Calculated properties

formula, symmetry, case, method, computed band gap [eV]
ZnPt6Nb, #38, -, DFT-PBEsol, 0.0
C6H2Cl2N2O, #19, with the lattice vectors of C6H2Br2N2O, DD-r2SCANH, 4.4